We ran HSE06-D3(BJ)//r²SCAN+rVV10 with a ωB97M-V cluster correction on the etch step (*N)2(*NH)Si(OCH3) + HF(g) + H2O(g) → (*N)2(*NH)SiF + CH3OH(g) + H2O(g) (HF replacing OCH3, with H2O as the proton's relay) on β-Si3N4(0001) with NH2 and NH coverages of 6.0 and 6.0 nm⁻² (in-plane cell area of 1.50 nm²) (remark: not checked against measurements; a proton is already shared or passed in the adsorbed state) and found that its co-adsorption energy of both molecules before reaction (negative if bound) is -1.23 eV.